Simulation summary

Sc4Os3Ru3Co2 (R-3m), 1 + 1 superlattice
functional: r²SCAN
volume: 15.7 Å³/atom

MnV2Mo (Immm)
functional: r²SCAN
E_f: -0.03 eV atom⁻¹

BaPbTi2S6 (P4/mmm), 2:2 superlattice
functional: TM
electronic density of states near the Fermi level (within about 0.4 eV): 0.246 states/eV per atom

TiTe (P-6m2)
functional: PBEsol
electronic density of states near the Fermi level (within about 0.4 eV): 0.519 states/eV per atom

NbNi (P4/mmm)
functional: r²SCAN
electronic density of states near the Fermi level (within about 0.4 eV): 0.873 states/eV per atom

PdCuTe2Se2 (P2), 4:4 superlattice
functional: TASK
electronic density of states near the Fermi level (within about 0.4 eV): 0.417 states/eV per atom

ordered Hf0.5Ti0.5Te2 (P2/m)
functional: HSE06+D3(BJ)
remark: doubtful: it includes the strain energy of another functional's geometry
E_f: -0.86 eV atom⁻¹

Ir2Co3Ni3 (Pmn21), 2:2 superlattice
functional: HSE06
computed bandgap: 0.00 eV

SiS2, free-standing 2D crystal, bilayer, 180° twist, S on top of S
functional: MS1
electron affinity: 4.73 eV

ordered Ag2Si0.5Ge0.5STe2 (Cm), 1:1 superlattice
functional: PET-OMat-S (machine-learned potential)
E_f: -0.13 eV atom⁻¹

Te2As2S, sheet, two layers, parallel, Te over Te
functional: rVV10
adhesion energy between the two layers: 0.295 J m⁻²

TiTaCN (C2/m)
functional: r²SCAN
volume: 10.4 Å³/atom